DFT results

Formula & Symmetry & Case & Functional & Mean U by linear response [eV] & Mean V to the ligands by linear response [eV] & D share of the valence-band top by PBEsol+U+V [%] \\
\hline
Fe₄O₃H₃Br₅ & P1 & element: Fe & PBEsol+U+V & 6.14 & 0.21 & 6 \\